[r2SCAN meta-GGA] orthorhombic ScNbP (Pnma), (110) surface plane, 9.4 Å slab: calculated band gap = 0.0 eV
[optPBE-vdW] monoclinic Cu8Ti3 (C2/m): calculated band gap = 0.0 eV
[HISS] MgAgZn2 (I-4m2), (100) surface, 6.1 Å film: calculated band gap = 0.0 eV
[HSE06 hybrid DFT] cubic AgAu3Sn4Sb4 (P-43m): calculated band gap = 0.0 eV
[MN15] RbInS2 (R-3m): calculated band gap = 4.0 eV
[r2SCAN meta-GGA] tetragonal Hf4InSn (P4/mcc): calculated band gap = 0.0 eV
[r2SCAN meta-GGA] orthorhombic VMo2 (Cmcm), (010) surface plane, 6.5 Å slab: calculated band gap = 0.0 eV
[DFT (PBEsol)] tetragonal Ta2Sn (I4/mmm), (101) surface plane, 9.8 Å slab: calculated band gap = 0.0 eV
[HSE06 hybrid DFT] Mo2CoB2, (100) slab, ~11 Å thick: calculated band gap = 0.0 eV
[DFT-LDA] orthorhombic Mg2Cd4Y3Ag3 (Imm2): calculated band gap = 0.0 eV
[HSE06 hybrid DFT] tetragonal Ir5CuAl4 (P4/mmm), (110) surface plane, 6.3 Å slab: calculated band gap = 0.0 eV
[HSE06@PBE] trigonal HgZn2Te3 (P3m1), (11-20) surface plane, 4.4 Å slab: calculated band gap = 2.6 eV